{"formula": "Ba2SrNa", "sg": "F-43m, cubic", "case": "cell parameters taken from Ba2SrCa", "xc": "r2SCAN meta-GGA", "density of electronic states g(E) within roughly 0.2 eV on either side of the Fermi level [states/eV per atom]": 1.444, "intraband plasma frequency ω_p (isotropic average) [eV]": 2.689, "ρ × λ (directional average) [10⁻¹⁶ Ω m²]": 20.09}
{"formula": "LaSc2Cu", "sg": "P4mm, tetragonal", "case": "cell parameters taken from LaY2Cu", "xc": "GGA-PBEsol", "density of electronic states g(E) within roughly 0.2 eV on either side of the Fermi level [states/eV per atom]": 1.797, "Fermi-surface average of v_F [10⁵ m/s]": 1.680}
{"formula": "LuGa2Ge2", "sg": "I4/mmm", "case": "on the lattice of LaGa2Ge2", "xc": "HSE06 hybrid DFT", "density of electronic states g(E) within roughly 0.2 eV on either side of the Fermi level [states/eV per atom]": 0.338}
{"formula": "Fr2CuCl5", "sg": "P4/mmm, tetragonal", "xc": "PBEsol+SOC", "density of electronic states g(E) within roughly 0.2 eV on either side of the Fermi level [states/eV per atom]": 0.521, "largest local magnetic moment (spin contribution) [μB]": 0.294, "maximum absolute m_orb over all atomic sites [μB]": 0.033}
{"formula": "BaRhO2", "sg": "Cmcm", "xc": "r2SCAN+D3(BJ)", "density of electronic states g(E) within roughly 0.2 eV on either side of the Fermi level [states/eV per atom]": 0.452}
{"formula": "WNbRuCu", "sg": "P2/m, monoclinic", "xc": "DFT-LDA", "density of electronic states g(E) within roughly 0.2 eV on either side of the Fermi level [states/eV per atom]": 0.681, "Fermi-surface average of v_F [10⁵ m/s]": 4.662}
{"formula": "Mg4RhCu", "sg": "P4/mmm, tetragonal", "xc": "r2SCAN+SOC", "density of electronic states g(E) within roughly 0.2 eV on either side of the Fermi level [states/eV per atom]": 0.270}
{"formula": "Sc3GaC", "sg": "P63/mmc", "xc": "HSE12s", "density of electronic states g(E) within roughly 0.2 eV on either side of the Fermi level [states/eV per atom]": 0.129}
{"formula": "Mn2AlSi2", "sg": "P-3m1, trigonal", "xc": "r2SCAN+rVV10", "remark": "not the ground state", "density of electronic states g(E) within roughly 0.2 eV on either side of the Fermi level [states/eV per atom]": 0.366, "spin polarization around the Fermi energy [%]": -60.37, "largest local magnetic moment (spin contribution) [μB]": 2.245}
{"formula": "TiSnTe4", "sg": "P3m1, trigonal", "xc": "DFT-LDA", "density of electronic states g(E) within roughly 0.2 eV on either side of the Fermi level [states/eV per atom]": 0.608}
{"formula": "Hf2CuGa", "sg": "Fm-3m", "xc": "r2SCAN meta-GGA", "density of electronic states g(E) within roughly 0.2 eV on either side of the Fermi level [states/eV per atom]": 0.298, "intraband plasma frequency ω_p (isotropic average) [eV]": 2.354, "ρ × λ (directional average) [10⁻¹⁶ Ω m²]": 34.30}
{"formula": "Pd3Zn", "sg": "Pm-3m, cubic", "xc": "WC", "density of electronic states g(E) within roughly 0.2 eV on either side of the Fermi level [states/eV per atom]": 1.020, "Fermi-surface average of v_F [10⁵ m/s]": 3.599}
{"formula": "Ga2Se3", "sg": "R-3c", "xc": "HSE06 hybrid DFT", "density of electronic states g(E) within roughly 0.2 eV on either side of the Fermi level [states/eV per atom]": 0.056}
{"formula": "Ni2WCu", "sg": "P4/mmm", "xc": "HSE06 hybrid DFT", "density of electronic states g(E) within roughly 0.2 eV on either side of the Fermi level [states/eV per atom]": 0.334, "Fermi-surface average of v_F [10⁵ m/s]": 7.368}
{"formula": "anti-ThCr2Si2-type La2BiO2", "case": "under biaxial strain of +1.6% in the (001) plane, other dimensions fixed", "xc": "GGA-PBEsol", "density of electronic states g(E) within roughly 0.2 eV on either side of the Fermi level [states/eV per atom]": 0.163, "energy difference ΔE with respect to the unstrained lattice [meV per atom]": 6.002, "average in-plane stress (tensile positive) [GPa]": 2.526}
{"formula": "GaB4P5", "sg": "R3m, rhombohedral", "xc": "GGA-PBEsol", "density of electronic states g(E) within roughly 0.2 eV on either side of the Fermi level [states/eV per atom]": 0.106, "shear modulus (VRH average) [GPa]": 88.57, "Hill-averaged Young's modulus [GPa]": 218.6, "C11 [GPa]": 251.5, "C12 [GPa]": 46.99, "C13 [GPa]": 81.66}
{"formula": "1T-silicon ditelluride", "case": "-1% strain applied along the [11-20] axis", "xc": "rVV10", "density of electronic states g(E) within roughly 0.2 eV on either side of the Fermi level [states/eV per atom]": 0.521, "Fermi-surface average of v_F [10⁵ m/s]": 5.051, "energy difference ΔE with respect to the unstrained lattice [meV per atom]": 0.337, "uniaxial stress σ (positive in tension) [GPa]": -0.457}
{"formula": "Hg3BeSe2Te2", "sg": "R3m", "xc": "GGA-PBEsol", "density of electronic states g(E) within roughly 0.2 eV on either side of the Fermi level [states/eV per atom]": 0.042}
{"formula": "TiRh4Al3", "sg": "P4/mmm, tetragonal", "xc": "GGA-PBEsol", "density of electronic states g(E) within roughly 0.2 eV on either side of the Fermi level [states/eV per atom]": 0.526, "shear modulus (VRH average) [GPa]": 68.25, "Hill-averaged Young's modulus [GPa]": 185.0, "C11 [GPa]": 339.3, "C12 [GPa]": 121.4, "C13 [GPa]": 181.4}
{"formula": "MoAs2", "sg": "Cmc21", "xc": "HSE06 hybrid DFT", "density of electronic states g(E) within roughly 0.2 eV on either side of the Fermi level [states/eV per atom]": 0.093}
{"formula": "ZrTi3Au4", "sg": "P4mm", "xc": "r2SCAN+rVV10", "density of electronic states g(E) within roughly 0.2 eV on either side of the Fermi level [states/eV per atom]": 0.512}
{"formula": "Ga3In2Bi5", "sg": "I-4m2", "case": "+2.4% biaxial strain in the (100) plane, other dimensions held", "xc": "GGA-PBEsol", "density of electronic states g(E) within roughly 0.2 eV on either side of the Fermi level [states/eV per atom]": 0.152, "energy difference ΔE with respect to the unstrained lattice [meV per atom]": 10.42, "average in-plane stress (tensile positive) [GPa]": 1.922}
{"formula": "WAl", "sg": "P4/nmm, tetragonal", "case": "cell parameters taken from WSi", "xc": "r2SCAN meta-GGA", "density of electronic states g(E) within roughly 0.2 eV on either side of the Fermi level [states/eV per atom]": 0.428, "Fermi-surface average of v_F [10⁵ m/s]": 4.681}
{"formula": "MgCdPd3Si", "sg": "R3m, rhombohedral", "case": "+1.6% uniaxial deformation along [1-100], cell otherwise fixed", "xc": "GGA-PBEsol", "density of electronic states g(E) within roughly 0.2 eV on either side of the Fermi level [states/eV per atom]": 0.216, "energy difference ΔE with respect to the unstrained lattice [meV per atom]": 2.688, "uniaxial stress σ (positive in tension) [GPa]": 3.288}
{"formula": "Ta2NbWAg2", "sg": "Cmmm, orthorhombic", "xc": "GGA-PBEsol", "density of electronic states g(E) within roughly 0.2 eV on either side of the Fermi level [states/eV per atom]": 0.578, "shear modulus (VRH average) [GPa]": 46.08, "Hill-averaged Young's modulus [GPa]": 127.6, "intraband plasma frequency ω_p (isotropic average) [eV]": 3.513, "ρ × λ (directional average) [10⁻¹⁶ Ω m²]": 16.62, "Poisson's ratio (Hill)": 0.385}
{"formula": "Hf2Ti2CN", "sg": "Cmmm, orthorhombic", "xc": "r2SCAN+SOC", "density of electronic states g(E) within roughly 0.2 eV on either side of the Fermi level [states/eV per atom]": 0.483}
{"formula": "Co2CuAl5", "sg": "Pm", "xc": "DFT-LDA", "density of electronic states g(E) within roughly 0.2 eV on either side of the Fermi level [states/eV per atom]": 0.378}
{"formula": "CaZnSn", "sg": "C2/m, monoclinic", "xc": "WC", "density of electronic states g(E) within roughly 0.2 eV on either side of the Fermi level [states/eV per atom]": 0.367}
{"formula": "HfIn3N4", "sg": "Pm-3m, cubic", "case": "under biaxial strain of +1.6% in the (110) plane, other dimensions fixed", "xc": "GGA-PBEsol", "density of electronic states g(E) within roughly 0.2 eV on either side of the Fermi level [states/eV per atom]": 0.269, "energy difference ΔE with respect to the unstrained lattice [meV per atom]": 7.891, "average in-plane stress (tensile positive) [GPa]": 6.099}
{"formula": "InAg2Sb", "sg": "Pmmm", "xc": "HSE06 hybrid DFT", "density of electronic states g(E) within roughly 0.2 eV on either side of the Fermi level [states/eV per atom]": 0.342}
{"formula": "NbAu2", "sg": "P6/mmm", "case": "at 4 GPa", "xc": "LAK", "density of electronic states g(E) within roughly 0.2 eV on either side of the Fermi level [states/eV per atom]": 0.284, "Fermi-surface average of v_F [10⁵ m/s]": 6.638}
{"formula": "Pt4NiAu", "sg": "P4/mmm, tetragonal", "xc": "PBEsol+SOC", "density of electronic states g(E) within roughly 0.2 eV on either side of the Fermi level [states/eV per atom]": 1.220, "largest local magnetic moment (spin contribution) [μB]": 0.574, "maximum absolute m_orb over all atomic sites [μB]": 0.047}